Computed values

crystal & symmetry & theory & remark & energy of formation [eV/atom] \\
\hline
CrGe2F6 & P-1 & MS1 & doubtful: it includes the strain energy of another functional's geometry & -2.13 \\
MgLa2CoCu intermetallic & P4/mmm & mBEEF & - & -0.03 \\
nickel platinum germanide (Ni6PtGe4) & P3m1 & BEEF-vdW & doubtful: it includes the strain energy of another functional's geometry & -0.18 \\
LaFeCN & P4/nmm & MS2 & doubtful: it includes the strain energy of another functional's geometry & -0.52 \\
zirconium titanium tin silicide (Zr3Ti3Sn2Si) & P-62m & HSE06 hybrid DFT & - & -0.71 \\
silver zinc gallium oxide (AgZn2GaO4) & Aem2 & DFT (PBEsol) & doubtful: it relaxed to a cell whose proportions differ from the given one's by over 8% & -1.29 \\
L12 Pt3Ge & Pm-3m & HSE06 hybrid DFT & - & -0.37 \\
ordered Hf2In0.5Ga0.5 & Cmmm & DFT (PBEsol) & - & -0.24 \\
mercury strontium arsenide (Hg4SrAs2) & R-3m & PBEsol+D3(BJ) & doubtful: it includes the strain energy of another functional's geometry & -0.20 \\
Rh2Pd7 & Fmmm & HSE06 hybrid DFT & doubtful & -0.06 \\
Hg3ZnSe2Te2 & R3m & BEEF-vdW & - & -0.15 \\
In5BP4Sb2 & Cm & r2SCAN meta-GGA & - & -0.10 \\
silver mercury aluminum selenide (AgHg2AlSe4) & I-42m & HSE06 hybrid DFT & doubtful: it includes the strain energy of another functional's geometry & -0.54 \\
Nb3Mn5Co3Zn & P3m1 & AM05 & doubtful: it includes the strain energy of another functional's geometry & -0.21 \\
CaS2C2O6Cl6 & R-3 & PBEsol+D3(BJ) & doubtful: it includes the strain energy of another functional's geometry & -1.20 \\
lithium neptunium oxide (Li4NpO5) & I4/m & r2SCAN meta-GGA & - & -2.63 \\